{"formula": "gaseous MoCpMe2", "case": "name: (cyclopentadienyl)dimethylmolybdenum", "xc": "binary-encounter-Bethe (BEB) theory on G0W0 levels//ωB97X-D3(BJ)", "remark": "not checked against measurements; a ground state's spin is unsure", "peak total electron-impact ionization cross section [Å²]": 25.7, "electron energy at the peak of the ionization cross section [eV]": 68}
{"formula": "gaseous TiCl(OH)", "case": "name: chloro(hydroxo)titanium", "xc": "binary-encounter-Bethe (BEB) theory on G0W0 levels//ωB97X-D3(BJ)", "remark": "not checked against measurements", "peak total electron-impact ionization cross section [Å²]": 9.81, "electron energy at the peak of the ionization cross section [eV]": 74}
{"formula": "gaseous H2O", "case": "name: water", "xc": "binary-encounter-Bethe (BEB) theory on G0W0 levels//ωB97X-D3(BJ)", "remark": "this method missed its lab check", "peak total electron-impact ionization cross section [Å²]": 2.49}
{"formula": "gaseous BeCl2", "case": "name: beryllium dichloride", "xc": "binary-encounter-Bethe (BEB) theory on Hartree-Fock orbitals with an ωB97M-V threshold", "remark": "this method missed its lab check", "peak total electron-impact ionization cross section [Å²]": 7.81}
{"formula": "gaseous HfCl4(AsH3)", "case": "name: (arsine)tetrachlorohafnium", "xc": "binary-encounter-Bethe (BEB) theory on G0W0 levels//ωB97X-D3(BJ)", "remark": "not checked against measurements", "peak total electron-impact ionization cross section [Å²]": 22.9, "electron energy at the peak of the ionization cross section [eV]": 66}
{"formula": "gaseous InCl2(NMe3)", "case": "name: dichloro(trimethylamine)indium", "xc": "binary-encounter-Bethe (BEB) theory on Hartree-Fock orbitals with an ωB97M-V threshold", "remark": "this method missed its lab check", "peak total electron-impact ionization cross section [Å²]": 20.0}
{"formula": "gaseous AlMeCl2", "case": "name: dichloro(methyl)aluminium", "xc": "binary-encounter-Bethe (BEB) theory on Hartree-Fock orbitals with an ωB97M-V threshold", "remark": "this method missed its lab check", "peak total electron-impact ionization cross section [Å²]": 11.6}
{"formula": "gaseous SiMe2(nPr)", "case": "name: dimethyl(propyl)silicon", "xc": "binary-encounter-Bethe (BEB) theory on G0W0 levels//ωB97X-D3(BJ)", "remark": "this method missed its lab check", "peak total electron-impact ionization cross section [Å²]": 19.5}
{"formula": "gaseous RhCl3", "case": "name: rhodium trichloride", "xc": "binary-encounter-Bethe (BEB) theory on G0W0 levels//ωB97X-D3(BJ)", "remark": "not checked against measurements; a ground state's spin is unsure", "peak total electron-impact ionization cross section [Å²]": 15.8, "electron energy at the peak of the ionization cross section [eV]": 72}
{"formula": "gaseous As(NMe2)3", "case": "name: tris(dimethylamino)arsine", "xc": "binary-encounter-Bethe (BEB) theory on Hartree-Fock orbitals with an ωB97M-V threshold", "remark": "this method missed its lab check", "peak total electron-impact ionization cross section [Å²]": 26.8}
{"formula": "gaseous Ta(OEt)3", "case": "name: triethoxotantalum", "xc": "binary-encounter-Bethe (BEB) theory on G0W0 levels//ωB97X-D3(BJ)", "remark": "not checked against measurements", "peak total electron-impact ionization cross section [Å²]": 29.8, "electron energy at the peak of the ionization cross section [eV]": 73}
{"formula": "gaseous Sn(CH2Ph)Cl3", "case": "name: (benzyl)trichlorotin", "xc": "binary-encounter-Bethe (BEB) theory on G0W0 levels//ωB97X-D3(BJ)", "remark": "this method missed its lab check", "peak total electron-impact ionization cross section [Å²]": 30.1}